According to TASK, a Ge dangling bond bonded to two Si atoms and one Ge atom near the interface between SiO$_{2}$ and fully relaxed Si$_{0.5}$Ge$_{0.5}$(001) (Si$_{0.5}$Ge$_{0.5}$ side of interface 1, d = 0.9 Å) (remark: one site in one model; the same calculation in HSE06 failed its lab check on Si and SiC) has a defect transition level (0/-1) above E$_{V}$ of Si$_{0.5}$Ge$_{0.5}$ of 0.15 eV.